Computed values

We ran MS2 on hexagonal NbP in P6₃/mmc and found that its volume is 16 Å³/atom. When orthorhombic CoGeNiSi in Pmmm (at 3 GPa) is calculated with DFT-PBEsol, the volume is 11 Å³/atom. When orthorhombic HfS₈Zr₃ in C222 is calculated with DFT (r2SCAN), the volume is 24 Å³/atom. We ran DFT-PBEsol on orthorhombic Al₄CuRh in Cmmm (at 5 GPa) and found that its volume is 16 Å³/atom. When monoclinic InN₆Sc₅ in P2/m (+2% uniaxial strain along [010]) is calculated with PET-OMAD-S (machine-learned potential), the volume is 12 Å³/atom. We ran DFT-PBEsol on monoclinic AsGa₂In₂Sb₃ in Pm and found that its volume is 30 Å³/atom. When orthorhombic Si₂TiZr in Pmn2₁ is calculated with DFT-PBE, the volume is 16 Å³/atom. We ran DFT-PBE on trigonal CHf₂N₂Ti in P3m1 (+1% biaxial strain in the (11-20) plane) and found that its volume is 12 Å³/atom.